{"formula": "WTeO6", "sg": "Imma", "xc": "derived from G₀W₀@HSE06", "G₀W₀ quasiparticle gap opening relative to HSE06 [eV]": 0.75}
{"formula": "Mg2ZnO3", "sg": "Cmc21", "xc": "derived from G₀W₀@HSE06", "G₀W₀ quasiparticle gap opening relative to HSE06 [eV]": 1.47}